Q: What does optPBE-vdW give for C replacing N (C_N) (4-fold site) in Ta4N5 [I4/m, #87] (1 in 20)?
A: The ΔE_sub is 1.54 eV.

Q: What does r²SCAN give for Mn replacing W (Mn_W) in WAs2 [C2/m, #12] (1 in 12)?
A: The near-Fermi-level density of states (DOS, window half-width ≈ 0.4 eV) is 0.388 states/eV per atom, the spin polarization near E_F is 1.80 %, the total spin moment m_s of the cell is 3.557 μB and the maximum site-projected spin moment is 3.564 μB.

Task: estimate the v2-sregTM result for a neutral Mg-on-In antisite (8-fold site) in Mg2RhIn3 [Pmma] (24-atom cell).
Answer: near-Fermi-level density of states (DOS, window half-width ≈ 0.4 eV) 0.384 states/eV per atom

Q: What does mBEEF give for a neutral I-site vacancy (V_I) in HPbOI [C2/m, #12] (32-atom cell, from the pure elements) (remark: doubtful: it includes the strain energy of another functional's geometry)?
A: The defect formation energy is 2.60 eV.

Task: estimate the PET-MAD-S 1.6 (machine-learned potential) result for In2Al3Sb5 [I-4m2, #119].
Answer: G_Hill 23.47 GPa, Young's modulus (Voigt–Reuss–Hill average) 60.39 GPa, elastic constant C11 83.82 GPa, elastic constant C12 21.54 GPa, elastic constant C13 36.73 GPa and elastic constant C33 67.20 GPa

Task: estimate the DFT-LDA result for O replacing F (O_F) in CsIF6 [R-3, #148] (1 in 18).
Answer: computed max. energy gap near E_F 3.307 eV and computed occupied-unoccupied gap 0.490 eV

Task: estimate the PBEsol+DMFT result for Nb5Cr4Fe(110) surface [P4/mmm, #123] (4.3 Å film).
Answer: max. long-lived d moment (PM state) 1.427 μB, max. instantaneous d moment 2.501 μB and effective mass enhancement 2.059

Task: estimate the PBEsol+DMFT result for CrNi3S4 [P-43m, #215].
Answer: max. long-lived d moment (PM state) 0.220 μB, max. instantaneous d moment 1.930 μB and effective mass enhancement 1.524

Task: estimate the MACE-MPA-0 (machine-learned potential) result for Ti3Ir2NiGaSi2 [Amm2, #38].
Answer: G_Hill 68.58 GPa, Young's modulus (Voigt–Reuss–Hill average) 180.1 GPa, max. Γ phonon freq. (computed cell) 297.0 cm^-1, E_mix (ref. Ti3Ir2NiGa3 and Ti3Ir2NiSi3, both P-62m) 1.971 meV atom⁻¹, polycrystalline Poisson's ratio ν (Hill average) 0.313 and longitudinal wave velocity of the polycrystalline aggregate 5.212 km s⁻¹

Task: estimate the PET-OMat-S (machine-learned potential) result for Nb6IrAu [Pm-3].
Answer: polycrystalline Poisson's ratio ν (Hill average) 0.340, longitudinal wave velocity of the polycrystalline aggregate 5.063 km s⁻¹, transverse acoustic velocity v_T in polycrystalline form 2.494 km s⁻¹ and Debye temperature from elastic constants 319.9 K

Task: estimate the r2SCAN+rVV10 result for a neutral Ti vacancy in MnTiF6 [Fm-3m] (32-atom cell).
Answer: total spin moment m_s of the cell 16 μB and maximum site-projected spin moment 4.122 μB

Q: What does MACE-MPA-0 (machine-learned potential) give for La5SnTe4 [I4/m, #87]?
A: The atomic volume is 34.5 Å3/atom.